DFT results

When CsRh(SO₄)₂ (space group P3̄, trigonal) is calculated with DFT-r2SCAN, the electric field gradient (EFG) V_zz at sulfur nuclei is -2.91 ×10²¹ V/m², the electric field gradient asymmetry η at the sulfur nucleus is 0.00, the absolute value of eQV_zz/h at the sulfur nucleus is 4.88 MHz and the highest-frequency S NQR line is 2.44 MHz.